First-principles data

A Si atom (bonded to H and 3 N, and to O of the surface) of intact adsorbed SiH(NMe2)3 on bare amorphous InGaZnO4 (coverage 0.86 per nm²) was studied in r2SCAN+rVV10 (remark: one small patch, and a learned potential made the glass; at best metastable, as a reacted form is lower; a bond of the surface opens), where its length of the Si–H bond equals 1.52 angstrom, its smallest bond length d(Si–N) equals 1.73 angstrom, its d_max(Si–N) equals 1.98 angstrom, its Si–O bond length to the surface equals 1.70 angstrom and its vertical position with respect to the top non-H surface atom prior to adsorption equals 0.9 angstrom.
Within ωB97M-V//r2SCAN+rVV10, adsorbed H2S on a bare monoclinic HfO2 (-111) surface (coverage 0.76 per nm², intact) (remark: not checked against measurements; at best metastable, as a reacted form is lower in r2SCAN+rVV10) is found to have an adsorption energy, defined as E(adsorbate/surface) − E(surface) − E(free adsorbate) of -0.85 eV.
A Sn atom (in C4H12N2Sn; bonded to 2 N, and to O of the surface) of the adsorbed product of the step O-Sn(NMe2)3* + H → O-Sn(NMe2)2* + HNMe2 (earlier: Sn(NMe2)4 binds at O-H and loses NMe2 as HNMe2) on α-cristobalite SiO2(101) with 4.9 single silanols per nm² (coverage 0.61 per nm²) was studied in r2SCAN ΔSCF on r2SCAN+rVV10 geometries (remark: its lab check passed, but had no case like this; its calibration, in a metal, may not carry over; the product may have lower forms), where its BE(Sn 3d5/2) relative to E_vac of the surface prior to adsorption (single-line experimental calibration) equals 491.92 eV.
Within transition-state theory on optB88-vdW//r2SCAN+rVV10, the reaction HfCl4 → HfCl3* + Cl* at a full inhibitor layer of ethanol (bound by EtOH → C2H5O* + ½ H2; 6.7 per nm²) on bare W(110) surface (1.48 nm² cell, gas at 10 Pa) (remark: not checked against measurements; a product has no bond to the surface, and might desorb; from a constrained structure, not a true saddle; includes a rearrangement of the surface; the inhibitors move aside, over an unknown barrier; the top may be a constrained point on the way into the layer; with estimated vibrations) is found to have a log10(net TOF / s⁻¹) at 150 °C, without competing reactions of -11.7, a log10(net TOF / s⁻¹) at 250 °C, without competing reactions of -9.6 and a log10(net TOF / s⁻¹) at 350 °C, without competing reactions of -8.1.
Tricarbonyl(trimethylenemethane)ruthenium adsorbed on a full inhibitor layer of acetic acid (bound by AcOH + OH* → C2H3O2* + H2O; 5.7 per nm²), less one molecule per cell, on w-CoO(0001) with a bridging OH density of 5.7 × 10¹⁴ cm⁻² (Co native oxide model) (1.40 nm² cell, gas at 10 Pa) was studied in transition-state theory on HSE06-D3(BJ)//r2SCAN+rVV10 (remark: not checked against measurements; with estimated vibrations), where its log10 of the equilibrium fractional coverage of the molecular (non-dissociated) precursor state at 250 °C, ignoring its reactions equals -7.9.
Within DFT-r2SCAN, an Al atom (bonded to 5 O at 1.80 to 2.06 Å and 1 N at 2.06 Å; 2.1 Å into the amorphous Al2O3 from the electrode's outer plane) in a stack of TiN(001)/a-Al2O3/TiN(001) MIM structure (remark: one small model of the interface; the stack has a lower, rebuilt form) is found to have a ground-state net Bader charge on the aluminum atom of 2.59 e and a change in the atom's electron count on creating its core hole, for bands within about 1 eV of the Fermi level of 0.03.
Within transition-state theory on rev-vdW-DF2//r2SCAN+rVV10, the reaction Ru(dmbd)(CO)3 → Ru(dmbd)(CO)2* + CO* (Ru(dmbd)(CO)3 = tricarbonyl(2,3-dimethylbutadiene)ruthenium) at a full inhibitor layer of ethanol (bound by EtOH → C2H5O* + ½ H2; 5.7 per nm²) on bare Ru(0001) surface (1.57 nm² cell, gas at 10 Pa) (remark: not checked against measurements; from a constrained structure, not a true saddle; the inhibitors move aside, over an unknown barrier; the top may be a constrained point on the way into the layer; with estimated vibrations) is found to have a log10(net TOF / s⁻¹) at 150 °C, without competing reactions of -16.4, a log10(net TOF / s⁻¹) at 250 °C, without competing reactions of -13.7 and a log10(net TOF / s⁻¹) at 350 °C, without competing reactions of -11.9.
Sc solute at the Σ5(310)[001] STGB in fcc Cu (one solute atom per 0.81 nm²) was studied in DFT-r2SCAN (remark: only its sign was checked against measurements), where its change in ideal work of separation per segregant atom, Rice-Wang thermodynamic model, segregant remaining at its as-fractured site (negative if embrittling) equals 0.80 eV and its ΔW_sep (solute at its as-cleaved surface site) equals 0.16 J/m2.
The band of the bend of SiH bonded to Ge and two Si (the lower in wavenumber of 2 such; one mode per cell) at the reacting site before the step H* + Cl* → HCl(g) (at the two atoms of one dimer (Si-H and Ge-Cl)) on otherwise clean Si(001)-2×1 (2.4 nm² cell) was studied in r2SCAN+rVV10, where its harmonic frequency ω equals 587 cm^-1 and its harmonic frequency ω of the deuterated analog (D for H) equals 439 cm^-1.
Within DFT-r2SCAN, an oxygen self-interstitial adjacent to a hydrogen interstitial defect (O_i–H_i) in monoclinic zirconia (P21/c, no. 14) (charge +1, at a 3-fold site of O, C1 symmetry, atom: the defect's O, with 1 O and 2 Zr as neighbours) is found to have a largest wavenumber from the one-atom partial Hessian (rest of the lattice frozen) of 664 cm^-1, a ν̃_E (intermediate-stiffness axis, all other atoms fixed) of 425 cm^-1 and a single-atom vibrational frequency in the softest direction with all other atoms frozen of 237 cm^-1.
Within r2SCAN + T-matrix and Boltzmann transport, silicon incorporated on the aluminum sublattice (Si_Al) in aluminum nitride (charge +1, no free-carrier scattering, averaged over directions) (remark: this method missed its lab check on dopants that give free carriers; the defect's scattering is probably a little low) is found to have a defect concentration n_d that lowers κ_L by 10% at room temperature of 9.3e+19 cm^-3.
an isolated pair of neutral Kr and Tc atoms (lowest electronic state found, relative to the separate atoms) was studied in scalar-relativistic CCSD(T) (remark: not checked against measurements), where its interaction energy at a separation of 3 Å equals 0.282 eV.
Within harmonic transition-state theory on optB88-vdW//rev-vdW-DF2, the reaction CHC(C)O* + O* → CC(C)O* + OH* on Mo(321) (remark: the same calculation in rev-vdW-DF2 missed its lab check on barriers) is found to have a common logarithm of the rate constant of the forward reaction in s⁻¹ per site, at 200 °C and unit coverages of -6.5, a common logarithm of the rate constant of the forward reaction in s⁻¹ per site, at 300 °C and unit coverages of -3.0, a common logarithm of the rate constant of the forward reaction in s⁻¹ per site, at 400 °C and unit coverages of -0.6 and a base-10 logarithm of the per-site reverse rate constant in s⁻¹ at 300 °C and unit coverages of 3.5.
CHC on Al/Ir-terminated IrAl(110) was studied in rev-vdW-DF2 (remark: this method missed its lab check), where its formation energy w.r.t. CH4(g) + H2(g) equals 2.89 eV.
B2H6 on clean MgO(100) (coverage 0.71 per nm², intact) was studied in HSE06-D3//r2SCAN+rVV10 (remark: not checked against measurements; at best metastable, as a reacted form is lower in r2SCAN+rVV10), where its adsorption energy, defined as E(adsorbate/surface) − E(surface) − E(free adsorbate) equals -0.45 eV.
an adlayer of CHC on the Al termination of Al3Ti(110) (1.4 nm² cell) was studied in rev-vdW-DF2 (remark: not checked against measurements), where its average formation energy per adsorbate at a coverage of 0.7 nm⁻², relative to gas-phase CH4 and H2 equals 2.94 eV.